First-principles data

| Formula | System | Method | Remark | Result |
|---|---|---|---|---|
| a CuInP2S6-type monolayer of CuGaP2Se6 | in a form with no polar shift, on the polar form's lattice | LDA | not checked against measurements | ΔE relative to the polar state 5.26 meV per 10-atom cell |
| CuInP2S6-type monolayer of CuBiP2Se6 | second-lowest form kept from a search in a 2×1 cell, on the polar form's lattice, space group P21 | r2SCAN+rVV10 | not checked against measurements; only roughly relaxed, and may have returned to the polar or another known form | ΔE relative to the polar state -31 meV per 10-atom cell; absolute value of the vacuum-level step across it 0.00 V; thickness measured from the bottom atomic plane to the top atomic plane 4.35 Å |
| CuInP2S6-type monolayer of CuLaP2Se6 | PE phase, fixed FE cell | r2SCAN+rVV10 | not checked against measurements | ΔE relative to the polar state 140.41 meV per 10-atom cell |
| CuInP2S6-type monolayer of AgBiP2S6 | PE phase, fixed FE cell | r²SCAN | not checked against measurements; it has no polar well | ΔE relative to the polar state -0.02 meV per 10-atom cell |